Simulation summary

| Compound | Method | Remark | d$_{TS}$(C–C) of the breaking bond [angstrom] | Modulus of the imaginary harmonic frequency of the transition structure on a rigid slab [cm^-1] | net atomic Bader charges summed over the adsorbate in the transition state [e] | ZPE correction to E$_a$,fwd [eV] |
|---|---|---|---|---|---|---|
| CH$_3$C* → CH$_3$* + C* on Al-terminated Ni$_2$Al$_3$(10-11) | rev-vdW-DF2 | - | 2.23 | 483 | -2.73 | -0.10 |
| CH$_2$CCC* dissociation into CH$_2$C* and C2* on the Co/Si-terminated CoSi$_2$(110) surface | rev-vdW-DF2 | the barrier may be too low, as DFT didn't follow the whole path | 2.31 | 267 | -2.48 | -0.08 |
| splitting of adsorbed C2 into 2 adsorbed carbon atoms on the (100) surface of iridium | rev-vdW-DF2 | - | 2.08 | 463 | -0.66 | -0.05 |